Within r2SCAN+rVV10, sulfur incorporated on the bromine sublattice in RbSn₂AsBr₂ in P6̄m2, hexagonal (1 in 8) (remark: doubtful: the moment doesn't fit the electron count, so bands are partly filled on this k-mesh) is found to have a net spin moment of the cell of 0.556 μB and a largest spin moment on one atom of 0.054 μB.
Within PBE, a neutral vacancy on the tungsten sublattice (site 2 of 3) in W₃MoSe₈ in Pmm2, orthorhombic (24-atom cell) (remark: doubtful: the moment doesn't fit the electron count, so bands are partly filled on this k-mesh) is found to have a net spin moment of the cell of 0.750 μB and a largest spin moment on one atom of 0.099 μB.
Within r2SCAN, Cl substituting for O (site 1 of 2) in ScBi2FeO6 in R3 (4.17% Cl) (remark: not the ground state) is found to have a net spin moment of the cell of 19 μB and a largest spin moment on one atom of 3.708 μB.
Within LDA, a neutral vacancy on the silicon sublattice (site 2 of 4) in Ge₂Si in P3m1, trigonal (36-atom cell) (remark: doubtful) is found to have a net spin moment of the cell of 0.247 μB and a largest spin moment on one atom of 0.041 μB.
Within WC, a neutral vacancy on the hafnium sublattice in HfO₂ in Pca2₁, orthorhombic (24-atom cell) is found to have a net spin moment of the cell of 4 μB and a largest spin moment on one atom of 0.905 μB.
A neutral P vacancy (site 2 of 3) in Ga4Al2N3P3 in P3m1 (36-atom cell) was studied in RPBE (remark: doubtful), where its net spin moment of the cell equals 0.150 μB and its largest spin moment on one atom equals 0.035 μB.
Silicon incorporated on the gallium sublattice (site 3 of 4) in Ga₄Se₃S in P3m1, trigonal (25% Si) was studied in r2SCAN+D3(BJ) (remark: doubtful), where its net spin moment of the cell equals 0.109 μB and its largest spin moment on one atom equals 0.019 μB.
Within PBEsol, a neutral Ga-on-P antisite (next to 1 Al and 3 Ga) in GaAlP2 in R3m (28-atom cell) (remark: doubtful: the moment doesn't fit the electron count, so bands are partly filled on this k-mesh) is found to have a net spin moment of the cell of 1.675 μB and a largest spin moment on one atom of 0.191 μB.
Antimony incorporated on the tin sublattice in a sheet of HfSnMoS₆ (1 in 4) was studied in PBEsol, where its net spin moment of the cell equals 1 μB.
A neutral vacancy on the vanadium sublattice in zircon-type YVO₄ (36-atom cell) was studied in r2SCAN, where its net spin moment of the cell equals 1.003 μB and its largest spin moment on one atom equals 0.387 μB.
A neutral Ti vacancy in cubic SrTiO3 in Pm-3m (40-atom cell) was studied in PBEsol (remark: doubtful: the moment doesn't fit the electron count, so bands are partly filled on this k-mesh), where its net spin moment of the cell equals 3.333 μB and its largest spin moment on one atom equals 0.371 μB.
Antimony incorporated on the sulfur sublattice in CdBe₃SSe₃ in R3m, rhombohedral (1 in 4) was studied in r2SCAN (remark: doubtful), where its net spin moment of the cell equals 1 μB.
Within HSEsol, a neutral vacancy on the arsenic sublattice (site 4 of 6) in AlB₅As₆ in Pm, monoclinic (24-atom cell) (remark: doubtful) is found to have a net spin moment of the cell of 0.000 μB and a largest spin moment on one atom of 0.000 μB.
Aluminum incorporated on the tin sublattice in SnSe₂O₆ in Pa3̄, cubic (1 in 4) was studied in revTPSS, where its net spin moment of the cell equals 1 μB and its largest spin moment on one atom equals 0.088 μB.
Within PBEsol, Zn substituting for Li in Li2FeCoO4 in R-3m (1 in 8) is found to have a net spin moment of the cell of 7 μB and a largest spin moment on one atom of 3.491 μB.
Sc substituting for Ti (site 1 of 2) in Ti2Si3C5 in P3m1 (1 in 6) was studied in MS2, where its net spin moment of the cell equals 0.920 μB and its largest spin moment on one atom equals 0.100 μB.
Within r2SCAN+D3(BJ)-ATM, a neutral Al vacancy in ScAl3N4 in Pm-3m (32-atom cell) (remark: doubtful: the moment doesn't fit the electron count, so bands are partly filled on this k-mesh) is found to have a net spin moment of the cell of 1.346 μB and a largest spin moment on one atom of 0.123 μB.
Within LDA, neutral fluorine in an interstitial position in WMo₃Se₈ in P6̄m2, hexagonal (36-atom cell) (remark: doubtful) is found to have a net spin moment of the cell of 0.002 μB and a largest spin moment on one atom of 0.001 μB.
Neutral interstitial strontium in rock-salt SrO in Fm3̄m, cubic (32-atom cell) was studied in rSCAN (remark: doubtful), where its net spin moment of the cell equals 0.302 μB and its largest spin moment on one atom equals 0.017 μB.
Manganese incorporated on the niobium sublattice in NbNiSi in F4̄3m, cubic (1 in 8) was studied in r2SCAN, where its net spin moment of the cell equals 5.685 μB and its largest spin moment on one atom equals 3.878 μB.
Within PBEsol, selenium incorporated on the bismuth sublattice in Li₃Bi in P6₃/mmc, hexagonal (1 in 6) (remark: doubtful: the moment doesn't fit the electron count, so bands are partly filled on this k-mesh) is found to have a net spin moment of the cell of 0.778 μB and a largest spin moment on one atom of 0.007 μB.
Germanium incorporated on the bismuth sublattice in In₂Al₂P₃Bi in Pm, monoclinic (1 in 4) was studied in PBEsol+D3(BJ) (remark: doubtful), where its net spin moment of the cell equals 0.160 μB and its largest spin moment on one atom equals 0.025 μB.
A neutral Na vacancy (next to 1 Bi, 7 Na and 3 Sb) in Na6SbBi in P-6m2 (24-atom cell) was studied in PBEsol (remark: doubtful), where its net spin moment of the cell equals 0.252 μB and its largest spin moment on one atom equals 0.018 μB.
A neutral vacancy on the silver sublattice (site 1 of 2) in SrAg₄CdO₄ in C2, monoclinic (30-atom cell) was studied in PBE (remark: doubtful: the moment doesn't fit the electron count, so bands are partly filled on this k-mesh), where its net spin moment of the cell equals 0.830 μB and its largest spin moment on one atom equals 0.091 μB.